Computed values

An O atom (bonded to 2 In and 2 Ga; 3.70 Å from the defect) at an O vacancy holding one H (charge -1; as H on metal; the missing O was bonded to 4 In; nearest metals In at 1.7 Å, In at 2.3 Å, In at 2.4 Å, In at 2.7 Å and In at 3.2 Å) in amorphous In-Ga-O with In:Ga = 3:1 was studied in r2SCAN meta-GGA (remark: such values missed their lab check; a learned potential made the glass; it may ionize in a larger cell; metals trap two of the electrons, and in HSE06 such forms are almost never as stable as charge +1), where its NQCC C_Q for ¹⁷O equals -2.54 MHz and its quadrupolar asymmetry equals 0.17.

C on Sb's site in BiSbTe3 (P2/m) (an ordered alloy) was studied in DD-RSH-CAM (remark: an unsure finite-size correction; a charge may not be stable; this method missed its lab check on levels), where its zero-phonon line energy E_ZPL for capture of a hole by the defect with charge -1 equals 0.31 eV.

Within PBEsol on HSE06 geometries, the carbon-fluorine pair (C_Al–F_O) in corundum (Al2O3) (charge +1, spin 1/2, about C1 symmetry, nucleus: O with 1 C at 1.40 Å and 3 Al at 1.98 to 2.19 Å, 1.4 Å from the atom with the most spin) is found to have an isotropic ¹⁷O hyperfine constant A_iso of -12.8 MHz, a ¹⁷O anisotropic hfi parameter (A∥ − a)/2 of -12.9 MHz, a CQ(¹⁷O) of -8.44 MHz and a Voronoi atomic spin population ρ of 0.071 electrons.

a near-interface Si dangling bond with two Si and one Ge back-bonds at SiO2 on Si-strained Si0.5Ge0.5(001) (0.8 Å into the Si0.5Ge0.5 from interface 2, total charge 0, reaction: Si• + HCl → Si-Cl + H) was studied in HSE06 hybrid DFT (remark: one path at one site in one model; a route with other bond changes is lower; the released atom ends up bonded, not free; not checked against measurements), where its activation barrier in the forward direction equals 0.47 eV and its reverse activation energy equals 1.41 eV.

Within LAK on r2SCAN geometries, an H atom (neighbours Ga at 1.58 Å (which has 3 O), In at 2.16 Å (4 O); nearest O at 2.46 and 2.58 Å) at an O vacancy with one H 3.0 Å away (charge 0; as H on metal; the missing O was bonded to 3 Ga; the metals nearest to the vacant site are Ga at 1.6 Å, Ga at 1.8 Å, Ga at 2.2 Å, Ga at 3.5 Å and Ga at 3.5 Å) in amorphous In-Ga-O with In:Ga = 1:5 (remark: not checked against measurements; a learned potential made the glass; this form is never the stable one in HSE06) is found to have an isotropic hyperfine coupling a_iso(¹H) of 5.8 MHz, a ¹H A-tensor principal value (smallest by absolute value) of 3.6 MHz, a principal value of A(¹H) with the second-largest magnitude of 3.9 MHz and a largest-magnitude eigenvalue of the ¹H hyperfine matrix of 9.7 MHz.

Within a collision-limit estimate on ωB97M-V//PBE0-D3(BJ), the gas-phase reaction Pd(tfac)2 → Pd(tfac) + tfac (tfac: trifluoroacetylacetonato) (remark: not checked against measurements; unsure, as CCSD(T) disagrees) is found to have an upper limit of log10 k∞ (k∞ in s⁻¹) at 400 °C of -2.5.

Within r2SCAN-D4/SMD//B3LYP-D4 with no outer waters and a literature proton hydration energy, the aqueous equilibrium [Bi(C2H8NO)(OH)(H2O)5]³⁺ ⇌ [Bi(C2H7NO)(OH)(H2O)3]²⁺ + 2 H2O + H⁺ (ligand, in any protonation state: ethanolamine) (remark: the same calculation in ωB97M-V/SMD missed its lab check; the method's mean absolute error on like measurements is 4.0 log units) is found to have a −log Ka at 25 °C of -2.8.

Within r2SCAN+rVV10, the reaction As-As + HF → As-F + H-As of one molecule with one As-As bond in a-As2Se3 (at one 2.57 Å bond picked for a low transition state, with the attacked As bonded to 2 Se and 1 As, and the leaving As to 2 Se and 1 As at angles of 93° and 104° to the bond) (remark: a learned potential made the glass; other bonds change too; the highest of 2 saddles; rough, as the saddle's unstable mode wasn't resolved) is found to have a zero-point energy (ZPE) contribution to the transition state energy, referenced to the isolated molecule and the empty glass of 0.03 eV.

An In atom (bonded to 5 O at 2.08 to 2.27 Å) in amorphous In-Ga-Zn-O (In:Ga:Zn = 2:3:1) (defect-free, quenched sample 7) was studied in r2SCAN with semicore states (remark: such values missed their lab check, which had only other elements; a learned potential made the glass), where its quadrupole coupling constant C_Q of ¹¹⁵In equals 353 MHz.

Within r2SCAN meta-GGA, an O atom (bonded to 3 In and 1 Zn; 2.78 Å from the defect) at interstitial H (charge -1; as a hydroxyl; nearest metals In at 2.4 Å, In at 2.6 Å, Zn at 2.6 Å, Zn at 2.8 Å and Ga at 2.9 Å) in amorphous InGaZnO4 (cooled at 270 K/ps) (remark: such values missed their lab check; a learned potential made the glass; it may ionize in a larger cell; metals trap two of the electrons, and in HSE06 such forms are almost never as stable as charge +1; includes a lasting rearrangement of the glass) is found to have a NQCC C_Q for ¹⁷O of 3.77 MHz and a quadrupolar asymmetry of 0.34.

Within RPBE on r2SCAN geometries, rhenium diffusion by exchange with a vacancy in NTa (P-62m) (on Ta's site, paired with a vacancy of Ta) (remark: the same calculation in r2SCAN missed its lab check; may not be converged with the cell's size) is found to have a diffusion activation energy at constant vacancy concentration of 3.17 eV.

Within ωB97M-V//ωB97X-D3(BJ), the gas-phase dissociation PdCpH⁺ (rearranged) → PdCp⁺ + H (remark: not checked against measurements) is found to have an energy of dissociation at 0 K of 2.99 eV.